| formula | symmetry | case | functional | activation energy for F diffusion in the perfect crystal from MD with a DFT-corrected potential [eV] |
|---|---|---|---|---|
| Sr3TaF11 | P21/c | element: F, temperature: 800, vacancies: 0 | PET-MAD corrected by r2SCAN+rVV10, by classical dynamics | 0.83 |